Simulation summary

- ruthenium dioxide (RuO<sub>2</sub>) (P4<sub>2</sub>/mnm), neutral Ru vacancy, Ru-rich case, periodic cell with 24 atoms: PBEsol defect formation energy 2.91 eV
- Sn<sub>3</sub>GeO<sub>8</sub> (Pmmm), neutral O vacancy (site 1 of 4), 24-atom supercell, elemental reference states: PBE (remark: doubtful: it includes the strain energy of another functional's geometry) defect formation energy 3.89 eV
- KNaSb<sub>2</sub>O<sub>6</sub> (R3), neutral antisite Na on the K sublattice, 40-atom supercell, elemental reference states: SevenNet-0 (machine-learned potential) defect formation energy 0.12 eV
- MgAlB<sub>4</sub> (Immm), neutral Al vacancy, 24-atom supercell, elemental reference states: rev-vdW-DF2 defect formation energy 2.10 eV
- Na2LiN3O6 (Cm), neutral O vacancy (site 1 of 2), 24-atom cell, from the pure elements: RPBE (remark: doubtful: it includes the strain energy of another functional's geometry) defect formation energy 2.51 eV
- GaAl<sub>3</sub>N<sub>4</sub> (P3m1), neutral antisite Ga on the Al sublattice (site 1 of 3), +3% biaxial (0001) strain, 32-atom supercell, elemental reference states: LDA (remark: doubtful: it includes the strain energy of another functional's geometry) defect formation energy 1.83 eV
- SnSi<sub>4</sub>C<sub>5</sub> (I-4m2), neutral native Sn interstitial, 50-atom supercell, elemental reference states: PET-OMat-S (machine-learned potential) defect formation energy 10.06 eV
- LiAuAsCl (Pmmn), neutral As vacancy, 32-atom supercell, elemental reference states: PBEsol (remark: doubtful) defect formation energy 1.01 eV
- gallium oxide (Ga<sub>2</sub>O<sub>3</sub>) (P-1), neutral Ga vacancy (4-fold site), Ga-rich case, periodic cell with 30 atoms: MACE-MPA-0+D3(BJ) (machine-learned potential) defect formation energy 9.87 eV
- BiSb<sub>3</sub>Se<sub>2</sub>Te<sub>4</sub> (Cm), neutral native Te interstitial, 30-atom supercell, elemental reference states: vdW-DF (remark: doubtful: it includes the strain energy of another functional's geometry) defect formation energy 3.89 eV
- GeSi<sub>11</sub> (Pmm2), neutral O in an interstitial position, Si-rich case, periodic cell with 24 atoms: LDA (remark: doubtful: it includes the strain energy of another functional's geometry) defect formation energy -3.26 eV
- fluorite-type Al<sub>2</sub>Cu (Fm-3m), neutral Al vacancy, Al-rich case, periodic cell with 24 atoms: SCAN (remark: doubtful: it includes the strain energy of another functional's geometry) defect formation energy 2.23 eV
- GST124 (GeSb<sub>2</sub>Te<sub>4</sub>) (R3m), neutral Te vacancy (next to 3 Sb), 28-atom supercell, elemental reference states: PET-MAD-S 1.6 (machine-learned potential) (remark: doubtful: it includes the strain energy of another functional's geometry) defect formation energy 1.32 eV
- Li<sub>4</sub>Au<sub>2</sub>GaAs (R3m), neutral antisite Au on the Li sublattice (next to 3 As, 4 Au, 3 Ga and 4 Li), 32-atom supercell, elemental reference states: PET-OMAD-S (machine-learned potential) defect formation energy 0.76 eV
- GeSiO4 (C2221), neutral Ge-on-Si antisite, 24-atom cell, from the pure elements: SevenNet-l3i5 (machine-learned potential) defect formation energy 3.50 eV
- c-boron phosphide, neutral antisite P on the B sublattice, B-rich case, periodic cell with 32 atoms: LAK (remark: doubtful: it includes the strain energy of another functional's geometry) defect formation energy 5.73 eV
- palladium diselenide (PdSe<sub>2</sub>) (Pbca), neutral Se vacancy, Se-rich case, periodic cell with 24 atoms: optB88-vdW (remark: doubtful: it includes the strain energy of another functional's geometry) defect formation energy 0.84 eV
- lanthanum hexaboride (LaB<sub>6</sub>) (Pm-3m), neutral native La interstitial, La-rich case, periodic cell with 28 atoms: r2SCAN defect formation energy 11.47 eV
- palladium disulfide (PdS<sub>2</sub>) (Pbca), neutral Pd vacancy, S-rich case, periodic cell with 24 atoms: LDA defect formation energy 0.20 eV
- ZrTiH<sub>2</sub> (Pmmm), neutral native H interstitial, 32-atom supercell, elemental reference states: SevenNet-l3i5 (machine-learned potential) defect formation energy -0.68 eV
- Sn<sub>3</sub>Ge<sub>3</sub>N<sub>8</sub> (Pm), neutral N vacancy (site 2 of 8), 28-atom supercell, elemental reference states: PBEsol defect formation energy 1.84 eV
- WMoGeSi<sub>3</sub> (P4mm), neutral antisite Si on the W sublattice, 24-atom supercell, elemental reference states: PW91 (remark: doubtful: it includes the strain energy of another functional's geometry) defect formation energy 4.76 eV
- K<sub>2</sub>Sb<sub>4</sub>S<sub>7</sub> (C2/c), neutral antisite Sb on the K sublattice, 26-atom supercell, elemental reference states: PET-OMat-S+D3(BJ) (machine-learned potential) defect formation energy 3.04 eV
- TiPdGe (P31m), neutral Ge vacancy (next to 6 Pd and 3 Ti), 27-atom supercell, elemental reference states: PBE+rVV10L (remark: doubtful: it includes the strain energy of another functional's geometry) defect formation energy 0.94 eV